DFT results

triclinic MnSnO(PO4) (P-1)
functional: r2SCAN+U
maximum spin moment within an atomic sphere: 4.21 μB